Computed values

r2SCAN meta-GGA predicts that Nb6CN5 (space group Amm2) has a density of 7.642 g cm⁻³, a ⟨d_NN⟩ of 2.084 angstrom, a length of lattice vector a of 5.828 angstrom, a unit cell dimension b of 9.126 angstrom, a lattice parameter c of 5.226 angstrom and an average distance from the Nb site to its first coordination shell of 2.153 angstrom.
HSEsol predicts that AlIn4PAs4 (space group Imm2) (+3% uniaxial strain along [100]) has a V/N of 26.3 Å3/atom.
HSE06 hybrid DFT gives NiRh2Mo3 (space group P-6m2) a lowest zone-center optical phonon frequency (negative if imaginary) of 68.94 1/cm.
PET-OMAD-S (machine-learned potential) gives InAl4Sb3As2 (space group I-4m2) (remark: without LO-TO splitting) an ω_max(Γ) of 341 1/cm.
r2SCAN meta-GGA predicts that Cu2GeSSe2 (space group Cmc21) (+2.4% biaxial strain in the (010) plane) (remark: without LO-TO splitting) has an ω_max(Γ) of 317 1/cm.
PBEsol+D3(BJ) gives BiSnCu (space group F-43m) (at 4.5 GPa) a V/N of 21.6 Å3/atom.
r2SCAN meta-GGA gives In3GaN2As2 (space group Cmm2) a formation energy from the elements of -0.06 eV per atom.
r2SCAN meta-GGA predicts that Mg4CsPAs2 (space group P4/mmm) has a length of lattice vector a of 4.428 angstrom, a lattice parameter c of 10.73 angstrom, a density of 3.244 g cm⁻³ and a ⟨d_NN⟩ of 2.779 angstrom.
r2SCAN meta-GGA gives AgAlO2 (space group Pna21) (+4.5% uniaxial strain along [001], other dimensions held) a lowest zone-center optical phonon frequency (negative if imaginary) of 46.55 1/cm, a mean clamped-ion dielectric constant of 3.891 and a directionally averaged long-wavelength refractive index of 1.973.
DFT-LDA gives rock-salt ZrN (space group Fm-3m) (-1.5% biaxial strain in the (111) plane) a (ρλ)_ab of 6.699 10⁻¹⁶ Ω m², a product of resistivity and electron mean free path along the c direction of 6.698 10⁻¹⁶ Ω m², an energy relative to the unstrained structure of 7.052 meV per atom and a direction-averaged in-plane stress σ_ip (positive for tension) of -6.851 GPa.
r²SCAN+D3(BJ)-ATM gives Ag2SnSSe2 (space group Cmc21) (remark: doubtful: it includes the strain energy of another functional's geometry) a formation energy from the elements of -0.30 eV per atom.
DFT-LDA gives ordered In0.4Al0.6N (space group R-3m) (at 5 GPa) a calculated band gap E_g of 2.19 eV.
r2SCAN meta-GGA predicts that Ta2WO8 (space group Cm) has a formation energy from the elements of -2.79 eV per atom.
DFT (PBEsol) gives PtNiLa2Si2 (space group Pc) a bulk modulus B_0 of 109 GPa.
PET-OMat-S (machine-learned potential) predicts that GaCd2AgSe4 (space group I-4) has a V/N of 27.8 Å3/atom.
PET-OMAD-S (machine-learned potential) gives BeSe (space group P63/mmc) a V/N of 14.5 Å3/atom.